Calculated properties

Calculations on the band of the Si-N stretch of NH2 bonded to Si (2 modes per cell) at the reacting site before the step N-H* + SiMe2(NMe2)2 → N-SiMe(NMe2)2* + CH4 on β-Si3N4(0001) with 6.0 NH2/nm² and 6.0 NH/nm² (1.5 nm² cell) with r²SCAN+rVV10 (remark: such values missed their lab check in r2SCAN+rVV10) yield a harmonic wavenumber of the band's lowest mode of 834 cm-1, a harmonic wavenumber of the band's highest mode of 842 cm-1, a harmonic wavenumber (as seen by a field normal to the surface) of 842 cm-1 and a harmonic wavenumber (as seen by a field parallel to the surface) of 836 cm-1. Calculations on the band of the skeletal bend at C bonded to O and W (mixed with the skeletal bend at W bonded to five C and four Ru; the higher in wavenumber of 2 such; 5 modes per cell) at the reacting site after the step W(CO)6 → W(CO)5* + CO* on bare Ru(0001) (1.0 nm² cell) with r²SCAN+rVV10 (remark: such values missed their lab check in r2SCAN+rVV10; the product may have lower forms) yield a harmonic wavenumber of the band's lowest mode of 445 cm-1 and a harmonic wavenumber of the band's highest mode of 515 cm-1.